r2SCAN predicts that Hf2NiPt [Amm2, #38] has a formation energy of -0.84 eV/atom.
r2SCAN gives Y6CoRh [Pmn21, #31] a nearest neighbours (Y–Co) of 2.67 Å and a nearest neighbours (Y–Rh) of 2.72 Å.